With PBEsol, we obtain for tetragonal tungsten bronze K2LaNb5O15 [P4/mbm, No. 127] (-3.6% biaxial strain in the (001) plane, other dimensions held) a CBM effective mass of 0.72 m0.
With rev-vdW-DF2, we obtain for ZnAl2HfN4 [Pm] a CBM effective mass of 0.33 m0.
With r2SCAN, we obtain for Ge5S2SeTe2 [R-3m] (remark: doubtful: the gap is so narrow that the bands may be inverted) a CBM effective mass of 0.12 m0.
With PBEsol, we obtain for PbMgAsO4F [C2/c] (on the lattice of CaMgAsO4F) (remark: doubtful) a CBM effective mass of 1.03 m0.
Calculations on C4H4N8 [P21/c, No. 14] (at 1.5 GPa) with HSE06+D3 yield a CBM effective mass of 1.54 m0.
With OFR2, we obtain for Zn3CrO6 [R3] a CBM effective mass of 0.51 m0.
Calculations on AlBiO3 [C2/m, No. 12] (+2% biaxial strain in the (001) plane, other dimensions held) with PBEsol yield a CBM effective mass of 0.76 m0.
Calculations on CsKPb2As2 [P3m1] with HSE06 yield a CBM effective mass of 0.35 m0.
With MS2, we obtain for MgIn2SnO6 [P-3m1, No. 164] a CBM effective mass of 0.15 m0.
Calculations on ZrTeBrI [R3m] with r2SCAN+D3(BJ) yield a CBM effective mass of 1.66 m0.
Calculations on Se [C2/c, No. 15] (at 4 GPa) with rev-vdW-DF2 yield a CBM effective mass of 0.20 m0.
With rVV10, we obtain for C6H18I2N2Pd [C2/m, No. 12] (remark: doubtful) a CBM effective mass of 0.48 m0.